reduced-density amorphous InGaZnO4 (ρ = 5.53 g cm⁻³), Ga atom (bonded to 4 O; 3.93 Å from the defect) at an O vacancy (charge +2; the missing O was bonded to 1 In, 1 Ga and 1 Zn; nearest metals Zn at 2.4 Å, In at 2.5 Å, Ga at 2.7 Å, Zn at 3.0 Å and In at 3.2 Å); LAK on r2SCAN geometries (remark: such values missed their lab check; a learned potential made the glass); ⁷¹Ga quadrupole coupling C_Q (eQV_zz/h): 18.0 MHz